| formula | space group | case | theory | result |
|---|---|---|---|---|
| CGe4Si4Sn | R3m | at a pressure of 6 GPa | DFT (PBE) | volume per atom 19.6 Å³ per atom |
| HfZrTiN3 | P3m1 | -0.8% biaxial strain in the (0001) plane | WC | N(E) within ~0.4 eV of EF 0.349 states/eV per atom |
| O4TaW | Cmmm | - | DFT-LDA | N(E) within ~0.2 eV of EF 0.440 states/eV per atom |
| Al2LaLuO6 | P-3m1 | - | r2SCAN meta-GGA | electron band mass 0.40 m₀ |